Calculated properties

r²SCAN+rVV10 gives a 5-atom Pt cluster on the bare TiC(100) surface (most favorable lying-down configuration) a shortest intracluster Pt–Pt distance of 2.64 Å, a shortest interatomic distance to C in the surface of 1.93 Å, a cluster net charge from Bader analysis of -1.60 e, a ms of the cluster (Hirshfeld, net) of 0.4 Bohr magnetons and a cluster–substrate binding energy excluding the relaxation of the detached cluster (positive = bound) of 15.30 eV.